Crystal & Symmetry & Functional & Remark & Mixing energy relative to Al$_{2}$S$_{2}$Se and Al$_{2}$Te$_{2}$Se in the I41md structure [meV atom⁻¹] \\
\hline
Al4TeS3Se2 & Cm & HSE06 & doubtful: it includes the strain energy of another functional's geometry & 8.006 \\